{"compound": "hafnium vanadium palladium silicide HfVPd2Si4", "space_group": "P4/mmm", "method": "HSE06", "E_form [eV atom⁻¹]": -0.49}